DFT results

r2SCAN run on O vacancy with added NH near the interface of orthorhombic HfO₂(100) on amorphous SiO₂, 0.7 Å into the orthorhombic HfO2 from interface 1 (remark: one site in one model; one charge is only metastable; the passivant doesn't stay bonded at the defect; includes a wider rearrangement of the stack; its depth differs with its charge; the same calculation in HSE06 missed its lab check) finished: Fermi energy, from the orthorhombic HfO₂ VBM, at which charge states +6 and +5 are equally stable = -0.31 eV